DFT results

Crystal, Symmetry, Case, Theory, Remark, Result
LaBiAl2O6, R32, "Zr_Bi center, substitution level 1/4", PBEsol, doubtful, cell spin magnetic moment 0.174 Bohr magnetons; largest atomic spin magnetic moment 0.024 Bohr magnetons
ScAlO3 (scandium aluminate), R3c, "Pb_Al center, 25% Pb substitution", PBE, -, cell spin magnetic moment 0.996 Bohr magnetons; largest atomic spin magnetic moment 0.225 Bohr magnetons
β-silicon nitride, -, "neutral H_i center, 42 atoms/cell", optB88-vdW, doubtful, cell spin magnetic moment 0.440 Bohr magnetons; largest atomic spin magnetic moment 0.033 Bohr magnetons
CrFeO3, R-3, "Ti_Cr center, substitution level 1/8", PBEsol, -, cell spin magnetic moment 18 Bohr magnetons; largest atomic spin magnetic moment 3.683 Bohr magnetons
Al2S3, R-3c, "neutral S-on-Al antisite, 30-atom cell", LDA, -, cell spin magnetic moment 0.937 Bohr magnetons; largest atomic spin magnetic moment 0.215 Bohr magnetons
Ga2AlN3, Imm2, "neutral Al vacancy, 30-atom cell", PBEsol, -, cell spin magnetic moment 3 Bohr magnetons; largest atomic spin magnetic moment 0.444 Bohr magnetons
NaLiTa2O6, R3, "Mg_Na center, substitution level 1/4", PBEsol, doubtful, cell spin magnetic moment 0.172 Bohr magnetons; largest atomic spin magnetic moment 0.056 Bohr magnetons
GeBi2Sb2S7, P3m1, "neutral H interstitial, 36-atom cell", r²SCAN+rVV10, "doubtful: the moment doesn't fit the electron count, so bands are partly filled on this k-mesh", cell spin magnetic moment 0.625 Bohr magnetons; largest atomic spin magnetic moment 0.063 Bohr magnetons
Ge5SiN8, I-4, "neutral Va_Ge center (site 1 of 2), 28 atoms/cell", r2SCAN, -, cell spin magnetic moment 4 Bohr magnetons; largest atomic spin magnetic moment 0.560 Bohr magnetons
SnSi2C3, P3m1, "neutral Va_Sn center (site 2 of 2), 36 atoms/cell", PBE, "doubtful: the moment doesn't fit the electron count, so bands are partly filled on this k-mesh", cell spin magnetic moment 1.743 Bohr magnetons; largest atomic spin magnetic moment 0.362 Bohr magnetons
La2O3 (lanthanum oxide), C2/m, "neutral Va_La center, biaxially strained by -2.4% in the (10-10) plane, cell of 30 atoms", LDA, -, cell spin magnetic moment 3 Bohr magnetons; largest atomic spin magnetic moment 0.305 Bohr magnetons
B3N2P, R32, "Si_N center (site 2 of 2), substitution level 1/12", HSE03, doubtful, cell spin magnetic moment 0.996 Bohr magnetons